Q: What does DFT (PBEsol) give for Fe₂PtNi₉ in P4/mmm, no. 123 (+4.5% biaxial strain in the (100) plane, other dimensions held)?
A: The density of states within about 0.4 eV of the Fermi level is 1.158 states/eV per atom, the spin polarisation near the Fermi level is -55.83 %, the largest spin moment on one atom is 2.919 μB, the energy relative to the unstrained cell is 59.56 meV/atom and the mean in-plane stress, positive in tension is 17.38 GPa.

Task: estimate the hybrid DFT (HSE06) result for Mo₂WO₉ in P3̄m1, no. 164 (at 2.5 GPa).
Answer: calculated smallest direct gap 1.306 eV